formula & symmetry & system & theory & intragrain lattice thermal conductivity along a for a grain size of 100 nm [W/(m·K)] & κL along b in a single 100 nm grain [W/(m·K)] & phonon thermal conductivity in the c direction inside one 100 nm grain [W/(m·K)] \\
\hline
Al6Ge5 & R-3c & at T = 600 K & r2SCAN & 1.8 & 1.8 & 1.9 \\
Ag2ScInO4 & P-3m1 & at 600 K & r2SCAN & 6.0 & 6.0 & 7.1 \\
AlGeTe & R-3m & at T = 600 K & r2SCAN+rVV10 & 7.4 & 7.4 & 0.51 \\
ordered BaTe0.5S0.5 & P6_3/mmc & at T = 300 K & r2SCAN+rVV10 & 1.8 & 1.8 & 1.9 \\
CoAlO3 & R-3 & at T = 300 K & r2SCAN+U & 23 & 23 & 20 \\
MnZrTe3 & P2_1/m & at T = 300 K & r2SCAN+rVV10 & 0.86 & 1.7 & 1.5 \\
Sr2PrSbO6 & P2_1/c & at T = 300 K & r2SCAN & 1.9 & 1.9 & 1.8 \\
barium dititanate & Pnma & at T = 300 K & r2SCAN & 1.9 & 4.1 & 2.6 \\
Sr3Mn2O6 & I4/mmm & at T = 600 K & r2SCAN+U & 3.0 & 3.0 & 1.7 \\
strontium molybdate & P2_1/c & at T = 300 K & r2SCAN & 0.92 & 0.96 & 0.98 \\
BaCuScSe3 & Cmcm & at T = 300 K & r2SCAN & 2.6 & 1.1 & 1.6 \\
LaMg2H7 & P4_12_12 & at T = 300 K & r2SCAN & 4.1 & 4.1 & 3.5 \\